{"formula": "Ti5Si3", "sg": "P63/mcm", "case": "interstitial Ar, under 1 bar of Ar, if no compound forms", "xc": "r2SCAN+rVV10 on rescaled r2SCAN geometries", "remark": "not checked against measurements", "log₁₀ ceq (dissolved Ar atoms per host atom, T = 100 °C)": -70.8, "log₁₀ ceq (dissolved Ar atoms per host atom, T = 400 °C)": -42.6, "log₁₀ ceq (dissolved Ar atoms per host atom, T = 800 °C)": -29.5}